DFT results

| compound | symmetry | system | method | result |
|---|---|---|---|---|
| (100) tetragonal Al3PdSr surface | I4mm, tetragonal | 8.7 Å thick layer | PBEsol | calculated bandgap 0.0 eV |
| rhombohedral AlGa6AsSb6 | R3m, rhombohedral | neutral O_i defect, 42-atom simulation cell, with respect to the elemental phases | MACE-MPA-0 (machine-learned potential) | ΔE_f -3.3 eV |
| triclinic Mo13W2 | P-1, triclinic | neutral Va_W defect, Mo-rich environment, 30 atoms per supercell | PBEsol | ΔE_f 3.1 eV |
| (100) tetragonal PbCs2Cl2At2 surface | I4/mmm, tetragonal | 11.3 Å thick layer | HSE06 | calculated smallest direct gap 3.262 eV |
| orthorhombic CuBa2F6 | Cmce, orthorhombic | neutral Va_F defect (3-fold site), 36-site supercell | DSH | calculated energy separation between the highest filled and lowest empty states 3.123 eV; total spin magnetic moment of the cell 3 μ_B; largest atomic spin magnetic moment 0.905 μ_B |
| (100) monoclinic Zn7Ir3 surface | C2/m, monoclinic | 6.7 Å thick layer | r²SCAN | workfunction 4.8 eV |
| (001) orthorhombic TlK2Cl3 surface | Immm, orthorhombic | 6.7 Å thick layer | HISS | conduction band minimum below the vacuum level 1.1 eV |
| PdNi3GeSi | P3m1 | (11-20) surface, 4.0 Å film | AM05 | near-Fermi-level density of states (DOS, window half-width ≈ 0.2 eV) 1.003 states/eV per atom |
| triclinic Ni4Pt3Co3Fe2 | P-1, triclinic | - | r²SCAN | near-Fermi-level density of states (DOS, window half-width ≈ 0.4 eV) 0.843 states/eV per atom; spin polarisation near the Fermi level -65.04 %; largest atomic spin magnetic moment 3.190 μ_B; enthalpy of mixing ΔH_mix from the P-1 end members FePt3Ni2 and FeCo3Ni2 -2.371 meV per atom |
| cubic AgAuYCa | F-43m, cubic | Zn_Au defect, 1 in every 8 substituted | r²SCAN | near-Fermi-level density of states (DOS, window half-width ≈ 0.4 eV) 0.642 states/eV per atom |
| orthorhombic NiCrGe | Cmcm, orthorhombic | neutral Ge_Cr defect, 24-site supercell | PBEsol+DMFT | long-time d-shell moment in the paramagnet (maximum over sites) 2.233 μ_B; largest unscreened (instantaneous) d-shell local moment 2.871 μ_B |
| orthorhombic Hg2CdSe2Te | Cmc21, orthorhombic | - | r²SCAN | atomic volume 31 A^3/atom |